First-principles data

trigonal CsNaCd2Sb2 (cesium sodium cadmium antimonide) (P-3m1), (11-20) face, 9.7 Å film by r²SCAN+D3(BJ)-ATM => ionisation energy 3.62 eV
CaMgAgAu4 (I-4m2) by r2SCAN meta-GGA => E_f -0.55 eV/atom
orthorhombic intermetallic Fe2Pt6Ni (Fmmm) by r2SCAN meta-GGA => average DOS within approximately ±0.4 eV of the Fermi level 0.561 states/eV per atom, spin polarization around the Fermi energy -36.42 %, maximum local spin moment 3.477 μB
trigonal intermetallic AuCu5Sn6 (P-3m1) by PBEsol+D3(BJ) => average DOS within approximately ±0.4 eV of the Fermi level 0.310 states/eV per atom
L12 Fe3Ge, Li on the Fe site, 1 in 24 by HSE06 hybrid DFT (remark: doubtful) => energy of substitution 0.13 eV
tetragonal Mn4AlGa3Ge4 (manganese aluminum gallium germanide) (I4mm) by r2SCAN meta-GGA => E_f -0.14 eV/atom
rhombohedral IrPt3Sb8 (iridium platinum antimonide) (R-3), neutral vacant Sb site (next to 3 Pt and 1 Sb), 24-atom cell, from the pure elements by r2SCAN meta-GGA => E_f 2.74 eV
tetragonal intermetallic IrCo4Al5(110) surface (P4/mmm), 6.1 Å film by HSE06 hybrid DFT => calculated band gap 0.00 eV
Hf2Co3Si4 (P21/c), (001) surface, 9.6 Å film by HSE06 hybrid DFT (remark: doubtful: it includes the strain energy of another functional's geometry) => specific surface energy 2.49 J m-2
rhombohedral Sb3Se2 (R-3m) by HISS => average DOS within approximately ±0.4 eV of the Fermi level 0.432 states/eV per atom
monoclinic intermetallic Y3ZrIr8 (Cm), neutral vacant Ir site (site 2 of 4), 36-atom cell by r2SCAN meta-GGA => mean outward relaxation of the nearest neighbours around the defect -0.021 Å, largest host-atom relaxation distance 0.149 Å
trigonal intermetallic YPdSn (P31m), Ni on the Pd site (next to 6 Sn and 3 Y), 1 in 9 by v2-sregTM => average DOS within approximately ±0.4 eV of the Fermi level 0.411 states/eV per atom
Hf2NiGeSi (C2/m), (010) surface, 3.9 Å film by r²SCAN+rVV10 => work function Φ 4.50 eV
TlAu3O6 (C2/m), neutral He interstitial, 30-atom cell, from the pure elements by rVV10 => E_f 0.49 eV
Nb5Ru3 (P4/mmm), neutral Ru vacancy (site 1 of 2), 32-atom cell, Ru-rich by r²SCAN+rVV10 (remark: doubtful: it includes the strain energy of another functional's geometry) => E_f 2.62 eV
monoclinic Ta3NbV2C3 (tantalum niobium vanadium carbide) (Cm), neutral vacant Ta site (site 3 of 3), 27-atom cell by r²SCAN+SOC => average DOS within approximately ±0.4 eV of the Fermi level 0.485 states/eV per atom